| Crystal | Case | Theory | Remark | Areal density of contacts from the film's Al to the electrode's C [per nm²] | Shortest length of contacts from the film's Al to the electrode's C [Å] | Mean length of contacts from the film's Al to the electrode's C [Å] | Areal density of contacts from the film's Al to the electrode's Ti [per nm²] | Shortest length of contacts from the film's Al to the electrode's Ti [Å] | Mean length of contacts from the film's Al to the electrode's Ti [Å] |
|---|---|---|---|---|---|---|---|---|---|
| wurtzite AlN(0001) slab between two TiC(110) contacts held at equal potential | 8 cation planes thick, rock-salt TiC strained to fit the film, single domain, at the interface that the polarization points away from | r²SCAN+rVV10 | not checked against measurements; an electrode reconstructed; an interface reacted | 4.8 | 2.01 | 2.10 | 14.4 | 2.59 | 2.98 |